Cr(110) on top of LiNbO$_3$(11−20) | r2SCAN+rVV10 (remark: this method failed a lab check: a work of adhesion's change between two substrates) | work of separation (WoS) 1.99 J m-2 | work of adhesion (lesser of the work of separation and twice the metal surface energy) 1.99 J m-2 | Young–Dupré contact angle 111 deg
RbAu(110) [Pm-3m] on top of RbHgF$_3$(110) [Pm-3m] | r2SCAN+rVV10 | work of interfacial separation 1.70 J m-2 | minimum interfacial distance 2.59 angstrom | interface dipole barrier -2.07 eV
NdSe(100) [Fm-3m] on top of Si(100) [Fd-3m] | r2SCAN+rVV10 | minimum interfacial distance 2.88 angstrom | interface dipole barrier -2.48 eV
amorphous BaMgO$_2$/GaN gate stack | dielectric-dependent PBE0 (remark: a learned potential made the glass) | theoretical E$_g$,ins 4.690 eV
Tl in place of Ge or Si at the interface of Si0.75Ge0.25 on Si(001), 1.69×10¹⁴ per cm² | r2SCAN (remark: the alloy is an ordered stand-in) | substitutional impurity energy on the germanium site in the second atomic plane of Si$_{0.75}$Ge$_{0.25}$, referenced to the principal interface site 0.05 eV | substitutional impurity energy on the silicon site in the second atomic plane of Si$_{0.75}$Ge$_{0.25}$, referenced to the principal interface site 0.00 eV | relative energy (Si site in bulk-like Si$_{0.75}$Ge$_{0.25}$ vs. main interface site) -0.05 eV
YbIn(110) [Pm-3m] on top of InSb(110) [F-43m] | r2SCAN+rVV10 (remark: this method failed a lab check: work of separation) | work of interfacial separation 1.31 J m-2
junction between InAlAs (In content 6.25%) and In$_{0.5625}$Ga$_{0.4375}$As$_{0.625}$P$_{0.375}$ on a (001) In$_{0.0625}$Al$_{0.9375}$As substrate | HSE06+SOC | band offset CBM(In$_{0.5625}$Ga$_{0.4375}$As$_{0.625}$P$_{0.375}$) − CBM(In$_{0.0625}$Al$_{0.9375}$As) -0.439 eV | band offset VBM(In$_{0.0625}$Al$_{0.9375}$As) − VBM(In$_{0.5625}$Ga$_{0.4375}$As$_{0.625}$P$_{0.375}$) -0.464 eV | theoretical bandgap of In$_{0.0625}$Al$_{0.9375}$As 1.973 eV | theoretical bandgap of In$_{0.5625}$Ga$_{0.4375}$As$_{0.625}$P$_{0.375}$ 1.071 eV
AlInP$_2$(100) [P-4m2] [zincblende (110)] on InN(11-20) [P6$_3$mc] | r2SCAN+rVV10 with HSE06 band edges | band offset VBM(AlInP$_2$) − VBM(InN) 0.99 eV | band offset CBM(AlInP$_2$) − CBM(InN) 2.49 eV
Cr$_3$C(010) [Pnma] on top of AgCoO$_2$(0001) [P6$_3$/mmc] | r2SCAN+rVV10 (remark: this method failed a lab check: work of separation) | work of interfacial separation 3.24 J m-2
Cr$_3$Ge/GaSb(001) contact | r2SCAN with HSE06 band edges (remark: this method failed its lab check) | Φ$_{Bn}$ 0.57 eV | Φ$_{Bp}$ -0.04 eV
TiN(001) on MgO(110) (rock salt structure) | r2SCAN+rVV10 | vertical distance across the interface 2.20 angstrom
W(110) on top of baddeleyite-type HfO$_2$(001) | r2SCAN+rVV10 | vertical distance across the interface 1.47 angstrom
Hg0.1875Zn0.375Mg0.4375Se/Hg0.6875Cd0.3125S on InP(001) | HSE06+SOC | band offset CBM(Hg$_{0.6875}$Cd$_{0.3125}$S) − CBM(Hg$_{0.1875}$Zn$_{0.375}$Mg$_{0.4375}$Se) -1.169 eV | band offset VBM(Hg$_{0.1875}$Zn$_{0.375}$Mg$_{0.4375}$Se) − VBM(Hg$_{0.6875}$Cd$_{0.3125}$S) -0.115 eV | theoretical bandgap of Hg$_{0.1875}$Zn$_{0.375}$Mg$_{0.4375}$Se 2.097 eV | theoretical bandgap of Hg$_{0.6875}$Cd$_{0.3125}$S 0.813 eV
PbSe(111) [Fm-3m] on top of Mg$_4$Nb$_2$O$_9$(0001) [P-3c1] | r2SCAN+rVV10 | work of interfacial separation 0.78 J m-2 | minimum interfacial distance 2.59 angstrom | interface dipole barrier 0.73 eV
ZrNI on Mo0.75W0.25S2 | HSE06 with r2SCAN's spin-orbit shift | theoretical bandgap of Mo$_{0.75}$W$_{0.25}$S$_2$ 2.064 eV | theoretical bandgap of ZrNI 1.168 eV
Rb$_2$O(111) [Fm-3m] on GeO$_2$(10-10) [P3$_1$21] | r2SCAN+rVV10 with HSE06 band edges | band offset VBM(Rb$_2$O) − VBM(GeO$_2$) 2.49 eV | band offset CBM(Rb$_2$O) − CBM(GeO$_2$) -0.19 eV